Compound & Case & Theory & Remark & Mean cation Bader charge in cation plane 7 [e] & Mean cation Bader charge in cation plane 8 [e] \\
\hline
short-circuited NbN(111)/wz-Al$_{0.86}$B$_{0.14}$N(0001)/NbN(111) heterostructure with each electrode terminated by its N plane & N = 8 cation planes, ordered alloy, minority cation in zigzag chains, rock-salt NbN strained to the film, single domain, planes counted from the interface the polarization is directed away from & r2SCAN+rVV10 & not checked against measurements; an electrode reconstructed; an interface reacted & 2.36 & 2.37 \\